Formula & Case & Method & Remark & Initial-state chemical shift of the O 1s binding energy from its mean in the defect-free film [eV] & Initial-state O 1s core-level binding energy shift relative to the same atom in the defect-free structure [eV] \\
\hline
am-InGaZnO$_{4}$ & O atom (bonded to 1 In, 1 Ga and 2 Zn; 2.85 Å from the defect) at interstitial H (charge -1; as H on metal; nearest metals Ga at 1.6 Å, Zn at 1.8 Å, Zn at 2.9 Å, Zn at 3.2 Å and Zn at 3.3 Å) & r2SCAN & not checked against measurements; a learned potential made the glass; the structure isn't a minimum in HSE06; usually not the lowest form at this charge; without the cell's charged background, about 0.2 eV higher per unit of positive charge; with the core hole its sign may differ & 0.05 & 0.01 \\